Task: estimate the r²SCAN result for the (11-20) surface of AlBNP in P3m1 (7.9 Å film).
Answer: surface formation energy 1.4 J/m2

Q: What does PBE give for the (11-20) face of hexagonal CuCo in P-6m2 (3.7 Å slab)?
A: The surface formation energy is 1.9 J/m2.

Task: estimate the r²SCAN result for the (001) face of S-phase Al2CuMg (14.2 Å slab) (remark: doubtful: it includes the strain energy of another functional's geometry).
Answer: surface formation energy 1.5 J/m2

Task: estimate the CHGNet 0.3.0 (machine-learned potential) result for the (010) face of orthorhombic NiPtGe2 in Pmn21 (5.6 Å slab).
Answer: surface formation energy 1.0 J/m2

Q: What does PET-OMat-S (machine-learned potential) give for the (11-20) face of rhombohedral GaAlAsBi in R3m (6.3 Å slab)?
A: The surface formation energy is 0.4 J/m2.

Task: estimate the r²SCAN result for the (001) face of monoclinic NiRuMo in C2/m (12.0 Å slab).
Answer: surface formation energy 3.1 J/m2

Q: What does MACE-MPA-0 (machine-learned potential) give for the (11-20) face of rhombohedral BiNbLi2O6 in R-3 (10.5 Å slab)?
A: The surface formation energy is 0.7 J/m2.

Task: estimate the PBEsol result for the (010) face of orthorhombic MoTa2CN2 in Amm2 (4.5 Å slab).
Answer: surface formation energy 3.7 J/m2